hybrid DFT (HSE06) gives the point defect Bi_{Mg} in rhombohedral Mg1 Pb1 Se2 (space group R3m) (1/7 substitution) (remark: doubtful: it includes the strain energy of another functional's geometry) a substitutional energy of 2.64 eV.

DFT-PBEsol gives a vanadium-for-tungsten substitution (site 3 of 3) in tetragonal Mo1 W5 (space group P4/mmm) (1/20 substitution) a substitutional energy of -0.39 eV.

SevenNet-l3i5 (machine-learned potential) gives Te substituting for P in Ca5SbP2 (space group Fmmm) (1 in 8) a substitutional energy of -0.14 eV.

SevenNet-0 (machine-learned potential) gives the point defect Ta_{Ti} (site 2 of 3) in orthorhombic Pd1 Ti5 (space group Cmmm) (1/20 substitution) a substitutional energy of 0.12 eV.

DFT-PBEsol gives the point defect I_{Cl} in rhombohedral Au1 Ba2 Cl1 O2 (space group R-3m) (1/7 substitution) a substitutional energy of 1.08 eV.

PET-OMat-S (machine-learned potential) gives the point defect In_{Al} (site 3 of 7) in trigonal Al7 Ga1 Sb8 (space group P3m1) (1/21 substitution) a substitutional energy of 0.15 eV.

DFT (r2SCAN) predicts that the point defect P_{Se} (site 1 of 3) in monoclinic Cd4 Se3 Te1 (space group Pc) (1/12 substitution) has a substitutional energy of 2.26 eV.

hybrid DFT (HSE06) gives the point defect Ta_{Ca} in tetragonal Al4 Ca1 Ir1 Si2 (space group P4/mmm) (1/4 substitution) a substitutional energy of 4.32 eV.

vdW-DF-cx gives Re substituting for Cr in C11b Cr2Al (space group I4/mmm) (1 in 18) (remark: doubtful: it includes the strain energy of another functional's geometry) a substitutional energy of -0.22 eV.

hybrid DFT (HSE06) predicts that the point defect Ca_{Zr} in tetragonal O2 Zr1 (space group P42/nmc) (1/16 substitution) (remark: doubtful: it includes the strain energy of another functional's geometry) has a substitutional energy of 8.82 eV.

DFT-PBEsol predicts that the point defect Fe_{Ag} in orthorhombic Ag2 Cd1 Ge1 S4 (space group Pmn21) (1/8 substitution) has a substitutional energy of 0.58 eV.

PET-OMAD-S (machine-learned potential) predicts that the point defect Zn_{Si} in B20 TcSi (1/16 substitution) has a substitutional energy of 1.91 eV.

r2SCAN+SOC predicts that the point defect Na_{Sr} in rhombohedral Ga4 Ir1 Rh2 Sr1 (space group R-3m) (1/4 substitution) has a substitutional energy of 1.38 eV.

hybrid DFT (HSE06) gives the point defect Cd_{In} in tetragonal In2 Pd9 Sb1 (space group P4/mmm) (1/8 substitution) a substitutional energy of 0.94 eV.

r2SCAN+rVV10 gives the point defect Br_{I} in orthorhombic I2 O1 Sr2 (space group Ibam) (1/12 substitution) (remark: doubtful: it includes the strain energy of another functional's geometry) a substitutional energy of -0.49 eV.

hybrid DFT (HSE06) gives the point defect Zn_{Ag} in tetragonal Ag2 Ga1 Ge1 Sr1 (space group I4mm) (1/10 substitution) (remark: doubtful: it includes the strain energy of another functional's geometry) a substitutional energy of -0.23 eV.

rVV10 predicts that Sb substituting for Se in NbW3S6Se2 (space group Imm2) (1 in 4) has a substitutional energy of 2.00 eV.

DFT-PBEsol predicts that the point defect Ga_{Bi} (site 1 of 2) in rhombohedral BaBiO3 (1/6 substitution) has a substitutional energy of -1.16 eV.

TM gives the point defect Y_{Zr} (site 2 of 2) in Ni3Ti-type ZrPt3 (1/8 substitution) (remark: doubtful: it includes the strain energy of another functional's geometry) a substitutional energy of 0.20 eV.

hybrid DFT (HSE06) predicts that Sn substituting for Si (site 1 of 4) in Ge5Si7 (space group P-4m2) (1 in 28) has a substitutional energy of 0.42 eV.

MS-PBEl predicts that the point defect Nb_{Mo} (site 2 of 2) in rhombohedral C1 Mo1 Ti1 (space group R3m) (1/8 substitution) (remark: doubtful: it includes the strain energy of another functional's geometry) has a substitutional energy of -0.33 eV.

r2SCAN+rVV10 predicts that the point defect As_{Si} (11-fold site) in hexagonal Ni2 Si1 (space group P-62m) (1/9 substitution) has a substitutional energy of 0.91 eV.

r2SCAN+SOC predicts that the point defect Cd_{Ag} in cubic Ag3 Pt1 (space group Pm-3m) (1/24 substitution) (remark: doubtful: it includes the strain energy of another functional's geometry) has a substitutional energy of -0.74 eV.

DFT-PBEsol gives the point defect Cd_{In} (site 1 of 2) in orthorhombic Al1 As6 Ga1 In4 (space group C222) (1/8 substitution) (remark: doubtful: it relaxed to a cell whose proportions differ from the given one's by over 8%) a substitutional energy of 0.75 eV.

r2SCAN+SOC predicts that the point defect Hf_{Bi} in rhombohedral Bi2 Ge1 Te4 (space group R-3m) (1/8 substitution) (remark: doubtful: it includes the strain energy of another functional's geometry) has a substitutional energy of -1.80 eV.

DFT-PBEsol predicts that Zn substituting for Pd (site 2 of 3) in Ba2Pd4InSn3 (space group C222) (1 in 12) has a substitutional energy of 0.68 eV.

hybrid DFT (HSE06) gives K substituting for Rb (site 1 of 2) in RbSe (space group P31m) (1 in 18) a substitutional energy of -0.02 eV.

SevenNet-0 (machine-learned potential) predicts that the point defect S_{O} in triclinic B2 La5 N4 O2 (space group P-1) (1/4 substitution) has a substitutional energy of 2.25 eV.

DFT (r2SCAN) predicts that Cd substituting for Ag in AgCu2PS4 (space group Pmn21) (1 in 4) has a substitutional energy of 0.61 eV.

DFT-PBEsol gives S substituting for P in In4PAs3 (space group Pm) (1 in 4) (remark: doubtful) a substitutional energy of -0.28 eV.

hybrid DFT (HSE06) gives the point defect As_{Ge} in orthorhombic Cd1 Ge1 Rb2 (space group Cmcm) (1/8 substitution) (remark: doubtful) a substitutional energy of -0.77 eV.

PET-OMat-S+D3(BJ) (machine-learned potential) predicts that the point defect B_{Ga} (site 5 of 5) in monoclinic Al1 As1 Ga5 Sb5 (space group Pm) (1/20 substitution) has a substitutional energy of 1.95 eV.